With r²SCAN, we obtain for H<sub>i</sub><sup>0</sup> in AgGeTaO<sub>5</sub> (space group #15) (simulation box of 32 atoms) a greatest distance moved by any host atom of 0.613 Å.
With PBEsol, we obtain for FeCo<sub>2</sub>Pd<sub>2</sub> (space group #8) a net spin moment of 1.38 μB/atom.
With r²SCAN, we obtain for a neutral interstitial oxygen atom in Ag1 Al1 Mo5 Ru1 (space group Pmm2, #25) (32-atom simulation cell) a density of electronic states g(E) within roughly 0.4 eV on either side of the Fermi level of 0.541 states/eV per atom.
Calculations on AlInGaTe<sub>3</sub> (space group #12) with PBEsol (remark: doubtful: the cell and its end members may not have kept one structure) yield an enthalpy of mixing ΔH<sub>mix</sub> from the C2/m end members In<sub>2</sub>GaTe<sub>3</sub> and Al<sub>2</sub>GaTe<sub>3</sub> of 4.264 meV/atom.
Calculations on a neutral Cr vacancy (8-fold site) in Cr3Al4 (space group I4/mmm) (35-atom cell) with PBEsol+DMFT yield a long-time d-shell moment in the paramagnet (maximum over sites) of 1.810 Bohr magnetons and a maximum instantaneous local moment of a d shell of 2.601 Bohr magnetons.
Calculations on a neutral Zr vacancy in CrTi2ZrN4 (space group P4/mmm) (32-atom cell) with PBEsol+DMFT yield a long-time d-shell moment in the paramagnet (maximum over sites) of 2.991 Bohr magnetons and a maximum instantaneous local moment of a d shell of 3.280 Bohr magnetons.
Calculations on the (10-10) surface of TiMoN2 (space group P-3m1) (9.8 Å film) with r²SCAN yield a surface formation energy of 2.02 J/m2.
Calculations on Mn<sub>Rh</sub> in Mg<sub>2</sub>RhAu (space group #225) (1 of 8 replaced) with r²SCAN yield a substitution energy E<sub>sub</sub> of 1.12 eV.
With PBEsol, we obtain for ZnCdSi<sub>2</sub>As<sub>4</sub> (space group #82) (remark: doubtful) an ε<sub>s</sub> of 15.6.
Calculations on the (110) surface of Pt5Zn (space group P4/mmm) (9.7 Å film) with vdW-DF3-opt2 (remark: doubtful: it includes the strain energy of another functional's geometry) yield a surface formation energy of 2.14 J/m2.
With r²SCAN, we obtain for a (100) slab of ZrTiSi<sub>4</sub> (space group #51) (3.6-Å-thick slab) an average nearest-neighbour interatomic distance of 2.522 Å, a film thickness measured between the outermost atomic centers of 2.582 Å and a shortest nearest-neighbor distance of 2.372 Å.
Calculations on Y<sub>6</sub>MnSn<sub>2</sub> (space group #189) with PBEsol yield a density of electronic states g(E) within roughly 0.2 eV on either side of the Fermi level of 1.047 states/eV per atom, a spin polarization ratio near the Fermi energy of 24.86 %, a VRH shear modulus G of 29.82 GPa, an E<sub>VRH</sub> of 76.14 GPa, an elastic constant C<sub>11</sub> of 99.16 GPa and an elastic constant C<sub>12</sub> of 27.62 GPa.
With r²SCAN+SOC, we obtain for a (100) slab of Nb<sub>2</sub>Se (space group #12) (6.9-Å-thick slab) (remark: doubtful) a density of electronic states g(E) within roughly 0.2 eV on either side of the Fermi level of 0.601 states/eV per atom.
Calculations on Mn2ZnGa9 (space group P1) (far pair) with r²SCAN (remark: doubtful) yield a binding energy E<sub>b</sub> of the defect pair (negative for attraction) of 0.063 eV.
Calculations on In<sub>Y</sub> in Y<sub>3</sub>BiO<sub>6</sub> (space group #148) (1 of 12 replaced) with HSE06 yield an a-axis lattice constant of 9.642 Å, a cell length c of 11.42 Å, a ⟨d⟩ from the doped site to its 6 NNs of 2.268 Å and a ΔV<sub>atom</sub>/V<sub>atom</sub> of -0.806 %.
Calculations on a sheet of Sn4PtS5Se5 (space group Cm) (2 layers) with r²SCAN+D3(BJ) yield an average nearest-neighbour interatomic distance of 2.550 Å, a vertical distance between the top and bottom atoms of 9.487 Å and an average interlayer distance d of 6.092 Å.